Computed values

Formula & Symmetry & System & Functional & Remark & Result \\
\hline
Na$_{2}$MnF$_{6}$ & P$\bar{3}$1m, no. 162 & spins alternating (0001) planes & DFT-LDA & - & maximum site-projected spin moment 2.816 μB \\
Sc3VRu4 & R-3m & - & r2SCAN meta-GGA & - & ΔH$_{f}$ -0.6 eV/atom \\
Bi$_{3}$SbSTe$_{5}$ & R3m, no. 160 & - & vdW-DF & doubtful: it includes the strain energy of another functional's geometry & ΔH$_{f}$ -0.2 eV/atom \\
Pd$_{12}$CuSn$_{3}$ & P4/mmm, no. 123 & - & MACE-MPA-0 (machine-learned potential) & - & K$_{0}$ 141 GPa \\
Na$_{2}$LiCa$_{6}$N$_{3}$S$_{3}$ & C2/m, no. 12 & - & r2SCAN meta-GGA & - & crystal density 2.494 g/cm^3; ⟨d$_{NN}$⟩ 2.374 Å; cell parameter a 10.85 Å; lattice constant b 6.689 Å; unit cell dimension c 7.952 Å; conventional unit cell angle β 94.83 ° \\
Tl$_{2}$IrBr$_{5}$ & P4/mmm, no. 123 & - & MACE-MPA-0 (machine-learned potential) & - & ΔH$_{f}$ -0.7 eV/atom \\
Ti2WAl2 & C2/m & at 10 GPa & r2SCAN meta-GGA & - & V/N 15 A^3/atom \\
Au$_{2}$Pb & Fd$\bar{3}$m, no. 227 & -1% biaxial strain in the (001) plane & DFT-LDA & - & strain energy E$_{s}$ 1.960 meV per atom; mean in-plane stress σ$_{∥}$ (positive = tensile) -1.510 GPa \\